First-principles data

| Compound | Space group | Case | Theory | Remark | Result | measured |
|---|---|---|---|---|---|---|
| In3AlSb2As2 | C2 | -0.8% biaxial strain in the (100) plane | mBJ | - | calculated band gap 0.84 eV | - |
| monoclinic Mg4Pb4S7Se | Cm, no. 8 | +1% equibiaxial strain in (100) | HSE06@PBE | - | calculated smallest direct gap 2.270 eV | - |
| rhombohedral strontium copper vanadium oxide (Sr3CuVO6) | R-3c, no. 167 | - | PBE+U | - | volume 13.7 Å³ per atom | - |
| PbGe9 | Imm2 | -3% uniaxial strain along [100] | GFN1-xTB (tight binding) | - | volume 25.4 Å³ per atom | - |
| LuNbO4 | P-4m2 | at 20 GPa | PBE | - | volume 10.4 Å³ per atom | - |
| rhombohedral intermetallic AuAg2CuIn | R3m, no. 160 | P = 4 GPa | PBEsol | - | volume 16.4 Å³ per atom | - |
| AgNiCu2 | Cm | - | EAM (force field) | - | lowest optical phonon at the zone centre (negative if imaginary) 64.46 cm⁻¹ | - |
| orthorhombic tungsten molybdenum sulfide (WMo3S8) | Imm2, no. 44 | +0.5% equibiaxial strain in (010) | GFN1-xTB (tight binding) | doubtful: it relaxed to a cell whose proportions differ from the given one's by over 8% | volume 17.7 Å³ per atom | - |
| tetragonal ruthenium cobalt palladium silicide (RuCo2PdSi8) | P4/mmm, no. 123 | P = 8 GPa | vdW-DF | - | density of states within about 0.4 eV of the Fermi level 0.312 states/eV per atom | - |
| InAuO | Cmme | at 15 GPa | PBEsol | - | lattice constant a 7.236 Å; lattice constant b 8.537 Å; lattice constant c 3.019 Å; density 11.68 g/cm³; mean distance to the nearest neighbour 2.088 Å; mean distance from the Au site to its 2 nearest neighbours 2.022 Å | - |
| indium gallium sulfide (InGaS2) | - | two-dimensional crystal | PW91 | - | electron affinity 4.49 eV | - |
| monoclinic cobalt silver telluride (CoAgTe4) | P2/m, no. 10 | +1.5% equibiaxial strain in (001) | LDA | - | calculated band gap 0.00 eV | - |
| CsSrF3 | Pm-3m | - | GW (G₀W₀@PBE) | - | calculated band gap 9.56 eV | - |
| rhombohedral manganese oxide (Mn2O3) | R-3c, no. 167 | ferromagnetic | PBEsol | - | formation energy -1.65 eV per atom | Mn2O3 (bixbyite, Ia-3): formation enthalpy -959 kJ/mol (298 K) |
| trigonal ZrTi2CN2 | P3m1, no. 156 | uniaxial ε_[1-100] = +2%, ε⊥ = 0 | PET-OMat-S (machine-learned potential) | - | energy relative to the unstrained cell 5.854 meV/atom; uniaxial stress, positive in tension 8.516 GPa | - |
| tetragonal intermetallic CoPtNi2 | P4mm, no. 99 | - | EAM (force field) | without LO-TO splitting | highest zone-center phonon frequency 295 cm⁻¹ | - |